Calculated properties

ordered Ba0.5Ca0.5O (P-6m2); PBE; average volume per atom 17.6 Å³/atom